Simulation summary

compound; space group; functional; calculated band gap [eV]
ZrRuOsSi; P4/nmm, #129; DFT-HSE06; 0.82
Sr2Hg4Nb3O10; Cmmm; r²SCAN+rVV10; 0.00